Simulation summary

Hf_Zr (8-fold site) in Zr5Ge3N in P63/mcm (3.33% Hf doping) was studied in HSE06, where its D(E) averaged from about 0.4 eV below to about 0.4 eV above EF equals 0.333 states/eV per atom.
Within r2SCAN, Sb_Si in monoclinic Cu2SiS3 (25% Sb doping) is found to have an a-axis lattice constant of 6.370 Å, a length of lattice vector b of 11.05 Å, a lattice parameter c of 6.634 Å, a mean dopant-site bond length (CN = 4) of 2.565 Å and a ΔV/V (per-atom volumes) of 4.411 %.
Within MACE-MPA-0 (machine-learned potential), TiHfSc3N4 in C2/m is found to have a bulk modulus of 160 GPa.
Within SOGGA, Na2RbH3 in Immm is found to have a mean electronic dielectric constant ε∞ of 3.131 and a n_avg (long-wavelength limit, mean over directions) of 1.770.
CuMgSb (10-10) in P63mc (film thickness 7.5 Å) was studied in PET-OMat-S (machine-learned potential), where its surface energy per unit area equals 0.78 J/m2.
The (001) surface of MnSe2O5 in C2/c (7.6 Å film) was studied in MACE-MPA-0 (machine-learned potential), where its surface energy per unit area equals 0.18 J/m2.
Within HSE06, Ag_Cd (site 3 of 3) in Cd5Rb2As4 in Cmcm (on 1 of 20 sublattice sites) is found to have a computed largest energy gap near the Fermi level of 0.216 eV and a computed HOMO-LUMO energy gap ΔEHL of 0.000 eV.
Within PBEsol, Ni5S7O in Cm is found to have a volume of 14.3 Å³ per atom.